First-principles data

transition state of the gas-phase abstraction Co(tmeda)Cl2 + CH3 → Co(CH3N(CH2)CH2CH2N(CH3)CH3)Cl2 + CH4, triplet path; tmeda: tetramethylethylenediamine by ωB97X-D3(BJ) (remark: spin-contaminated) -> d(C–H) of the breaking bond 1.34 angstrom, Mayer bond order of the scissile carbon–hydrogen bond 0.50, d(C–H) of the forming bond 1.35 angstrom, C–H Mayer bond order (forming bond) 0.55
*RuCl2(CO)3 + *H → *RuCl(CO)3 + *HCl on the mixed Al/Ru-terminated RuAl(110) surface by harmonic transition-state theory on rev-vdW-DF2 (remark: this method missed its lab check on barriers; the barrier may be too low, as DFT didn't follow the whole path; the saddle is mainly another motion than the bond's breaking) -> log10 of the forward rate constant in site⁻¹ s⁻¹ at 200 °C and unit coverages -2.1, log10 of the forward rate constant in site⁻¹ s⁻¹ at 300 °C and unit coverages 0.8, log10 of the forward rate constant in site⁻¹ s⁻¹ at 400 °C and unit coverages 2.8, log10 of the reverse rate constant in s⁻¹ at 300 °C, per site at unit coverages 8.2